Computed values

Task: estimate the rev-vdW-DF2 result for a layer of atomic N on the ferromagnetic Co(0001) surface (4.2 N atoms per nm²) (remark: this method missed its lab check on pure metals).
Answer: integral adsorption energy per N atom relative to gaseous NH₃ − 3/2 H₂, negative if exothermic 0.36 eV